compound; space group; system; theory; remark; result
CaAgBi; P6₃mc; -; r2SCAN+rVV10; may be too low, without LO-TO splitting; phonon cut-off frequency ν_max 208 cm^-1
CsCu₃O₂; P-3m1; free holes; HSE06 + SOC; -; "largest ratio of power factor to scattering time at 300 K 14 ×10¹⁰ W/(m K² s); largest ratio of power factor to scattering time at 600 K 35 ×10¹⁰ W/(m K² s); largest ratio of power factor to scattering time at 900 K 55 ×10¹⁰ W/(m K² s)"
Ho₂S₃ (holmium(III) sulfide); Pnma; at 300 K; r2SCAN; -; "a-axis κ_ph within one 100 nm crystallite 2.1 W/(m K); b-axis κ_ph within one 100 nm crystallite 3.3 W/(m K); lattice thermal conductivity along the c axis within a single 100 nm grain 2.0 W/(m K)"
Sc2O2Se; P63/mmc; -; r2SCAN; -; "square root of the per-axis mean-square displacement (MSD) of Sc at 0 K 0.041 Å; square root of the per-axis mean-square displacement (MSD) of O at 0 K 0.054 Å; square root of the per-axis mean-square displacement (MSD) of Se at 0 K 0.038 Å"
La₃Ge₃Cl₂; C2/m; -; r2SCAN + SOC; The undoped crystal's own electrons and holes change the coefficient by 10 μV/K or more up to 10²¹ per cm³ at 300 K, up to 10²¹ at 600 K and up to 10²¹ at 900 K, and the second set's often at heavier doping and lower temperature too. Those values, of which some even have their sign reversed, hang on the overlap, and on giving electrons and holes the same relaxation time. r2SCAN can close a real gap. HSE06 gives these bands no gap; "undoped conductivity-to-relaxation-time ratio in the third most conductive principal direction at 300 K 8.0 ×10¹⁸ per Ω m s; undoped conductivity-to-relaxation-time ratio in the third most conductive principal direction at 600 K 7.1 ×10¹⁸ per Ω m s; undoped conductivity-to-relaxation-time ratio in the third most conductive principal direction at 900 K 6.6 ×10¹⁸ per Ω m s"
B₈O; Cm; free holes; r2SCAN + SOC; -; "thermopower S with 1e+18 carriers/cm³ at 600 K 542 μV K⁻¹; thermopower S with 1e+19 carriers/cm³ at 600 K 348 μV K⁻¹; thermopower S with 1e+20 carriers/cm³ at 600 K 188 μV K⁻¹; thermopower S with 1e+21 carriers/cm³ at 600 K 131 μV K⁻¹"
CaGeSeO₆; P312; -; r2SCAN; -; "ε_∞ 3.40; ε_ionic 6.38; n 1.84; double refraction 0.174; normal-incidence reflectivity from ε_∞ 0.088; electronic polarizability 11.1 Å³ per formula unit"
β-NaFeO2-type cadmium germanium nitride; -; at 600 K; r2SCAN; -; "phononic part of the thermal conductivity for heat flow along the crystallographic a axis 10 W/(m K); κ_L along b 12 W/(m K); κ_L,c 12 W/(m K)"
rutile germanium dioxide; -; free carriers (electrons); PBEsol on HSE06 bands; -; ħω_max 102 meV
Nd₂WO₆ (neodymium oxytungstate); P2₁2₁2₁; -; r2SCAN; -; "mean on-site interatomic force constant (IFC) for Nd 211 N/m; mean on-site interatomic force constant (IFC) for W 629 N/m; mean on-site interatomic force constant (IFC) for O 210 N/m"
Cd₅SeS₄; R3m; -; r2SCAN+rVV10; -; "phonon cut-off frequency ν_max 299 cm^-1; phonon band center 165 cm^-1; Debye temperature from the mean phonon frequency 316 K; largest gap in the vibrational density of states (VDOS) 33 cm^-1; E_ZPE 30.6 meV per atom; c_V(298 K) 0.303 J/(g K)"
InF₃ (indium fluoride); R-3c; free carriers (electrons); HSE06 + SOC; -; "thermopower S with 1e+18 carriers/cm³ at 300 K -403 μV K⁻¹; thermopower S with 1e+19 carriers/cm³ at 300 K -212 μV K⁻¹; thermopower S with 1e+20 carriers/cm³ at 300 K -68 μV K⁻¹"
AgSnTeO₆; C2/c; at 300 K; r2SCAN; -; "median heat-carrier speed in the most thermally conductive direction 2.1 km s⁻¹; median phonon scattering time for heat-carrying modes in the direction of best heat conduction 14 ps"
Ga2TiO5; Cmcm; -; r2SCAN; has imaginary modes; "frequency of the most unstable phonon mode -22 cm^-1; phonon cut-off frequency ν_max 871 cm^-1; highest long-wavelength LO phonon frequency ω_LO 867 cm^-1"
Pb₈Zn(BO₃)₆; R-3; -; r2SCAN; without LO-TO splitting; highest Γ-point phonon frequency 1265 cm^-1
MgSi(BO₃)₂; R-3; at 600 K; r2SCAN; -; "ω at 50% κ_ph accumulation 167 cm^-1; ω at 90% κ_ph accumulation 404 cm^-1"
In₂SiO₅; Pnnm; -; r2SCAN; -; "phonon cut-off frequency ν_max 995 cm^-1; phonon band center 414 cm^-1; Debye temperature from the mean phonon frequency 794 K; largest gap in the vibrational density of states (VDOS) 52 cm^-1; E_ZPE 76.9 meV per atom; c_V(298 K) 0.420 J/(g K)"
Ru₂SbAs₃; Pm; -; r2SCAN; -; "wavenumber of the most intense Raman band 225 cm^-1; area percentage of the strongest Raman peak 21; scattering efficiency of the strongest Raman line 3200 ×10⁻⁹ per cm per sr; differential Raman cross section per unit volume summed over all lines 15000 ×10⁻⁹ per cm per sr; isotropic average of the electronic dielectric tensor 20.89"
layered perovskite strontium orthotitanate; -; -; r2SCAN; -; "temperature derivative of the conduction band minimum energy at 300 K without thermal expansion 0.05 meV/K; zero-point renormalization of the conduction band minimum at fixed lattice parameters -159 meV; fixed-lattice ΔE_CBM(300 K) -144 meV"
chalcopyrite InAlAs₂; I-42d; -; r2SCAN+rVV10; -; "average linear thermal expansion coefficient at 300 K 4.8 10⁻⁶/K; mean CLTE, 300 K to 1000 K 5.4 10⁻⁶/K; direction-averaged linear thermal expansivity at 300 K from a full quasi-harmonic calculation 4.9 10⁻⁶/K; mean Gruneisen coefficient γ(300 K) 0.65; (∂P/∂T)_V at 300 K 0.98 MPa/K; ΔV_ZP/V_static 0.37 % of volume"
Zn₂TaN₃; Cmc2₁; -; r2SCAN; signs depend on the cell's orientation; "Pockels tensor component r33 -3.39 pm/V; Pockels tensor component r42 1.53 pm/V; Pockels tensor component r51 1.37 pm/V; Pockels tensor component r23 1.19 pm/V; Pockels tensor component r13 0.92 pm/V"
Ga₂GeTe; I-42d; -; r2SCAN + SOC; The undoped crystal's own electrons and holes change the coefficient by 10 μV/K or more up to 10¹⁸ per cm³ at 900 K, and the second set's often at heavier doping and lower temperature too. Those values hang on the gap, and on giving electrons and holes the same relaxation time. r2SCAN usually makes a gap too narrow. HSE06 gives these bands a gap of 1.00 eV; "thermoelectric power of the undoped crystal at 600 K with density-of-states scattering -524 μV K⁻¹; thermoelectric power of the undoped crystal at 900 K with density-of-states scattering -352 μV K⁻¹"
CaSi₂B₂O₈; P-1; at 600 K; r2SCAN; -; "phononic part of the thermal conductivity 3.0 W/(m K); lattice thermal conductivity κ_l in the absence of isotopic disorder 3.0 W/(m K); κ_lat (grain size 100 nm) 2.8 W/(m K); thermal diffusivity of the lattice 0.72 mm²/s; isochoric volumetric heat capacity 4.15 MJ/(m³ K); heat-capacity-weighted anharmonic phonon linewidth as a percentage of frequency 5.8"
ZrBr3; P63/mcm; -; r2SCAN+rVV10; -; "percent a-axis strain at 1% volumetric strain 0.46; Δc/c (%) per 1% ΔV/V 0.09"
LaRhIn₅; P4/mmm; -; r2SCAN; -; "percent a-axis strain at 1% volumetric strain 0.34; Δc/c (%) per 1% ΔV/V 0.33"
Nd₂Mo₂O₇; I4₁/a; -; r2SCAN+U; -; "centroid of the Nd-projected phonon DOS 128 cm^-1; centroid of the Mo-projected phonon DOS 236 cm^-1; centroid of the O-projected phonon DOS 414 cm^-1"
Cs₆OCl₄; R-3c; -; r2SCAN+rVV10; -; "mean on-site interatomic force constant (IFC) for Cs 33 N/m; mean on-site interatomic force constant (IFC) for O 49 N/m; mean on-site interatomic force constant (IFC) for Cl 26 N/m"
TbPdAs; Pnma; free holes; r2SCAN + SOC; The undoped crystal's own electrons and holes change the coefficient by 10 μV/K or more up to 10¹⁹ per cm³ at 300 K, up to 10²⁰ at 600 K and up to 10²⁰ at 900 K, and the second set's often at heavier doping and lower temperature too. Those values, of which some even have their sign reversed, hang on the overlap, and on giving electrons and holes the same relaxation time. r2SCAN can close a real gap. In the DFT code and without spin-orbit coupling, HSE06 gives these bands no gap; "thermopower S with 1e+18 carriers/cm³ at 600 K -6 μV K⁻¹; thermopower S with 1e+19 carriers/cm³ at 600 K 9 μV K⁻¹; thermopower S with 1e+20 carriers/cm³ at 600 K 73 μV K⁻¹; thermopower S with 1e+21 carriers/cm³ at 600 K 34 μV K⁻¹"
AgAlSi₃O₈; P-1; -; r2SCAN; -; "phonon cut-off frequency ν_max 1219 cm^-1; highest long-wavelength LO phonon frequency ω_LO 1219 cm^-1; phonon band center 503 cm^-1; Debye temperature from the mean phonon frequency 964 K; largest gap in the vibrational density of states (VDOS) 161 cm^-1; E_ZPE 93.5 meV per atom"
Sb₂Te₃ (antimony telluride); C2/m; -; r2SCAN+rVV10; -; "phonon contribution to the Helmholtz free energy (T = 50 K) 15 meV per atom; phonon contribution to the Helmholtz free energy (T = 100 K) 6 meV per atom; phonon contribution to the Helmholtz free energy (T = 200 K) -27 meV per atom; phonon contribution to the Helmholtz free energy (T = 298 K) -72 meV per atom; phonon contribution to the Helmholtz free energy (T = 600 K) -255 meV per atom; phonon contribution to the Helmholtz free energy (T = 1000 K) -558 meV per atom"
BaSrNF; R3m; -; r2SCAN; -; c_V(298 K) 0.358 J/(g K)
BaCrP₂O₇; P-1; -; r2SCAN+U and HSE06; -; total (electronic + ionic) dielectric constant 8.9